CuInUS3 in Cmcm was studied in hybrid DFT (HSE06), where its computed direct band gap equals 1.90 eV.

Li3La(CN2)3 in R3c was studied in hybrid DFT (HSE06), where its computed direct band gap equals 4.90 eV.